First-principles data

compound	space group	functional	harmonic mean of the directional hole effective masses [m₀]
MgCdZn$_{2}$S$_{4}$	Cm, No. 8	GGA-PBEsol	0.524